DFT results

LiBa2AgBr6 in R3 by r²SCAN+SOC => calculated smallest direct gap 3.613 eV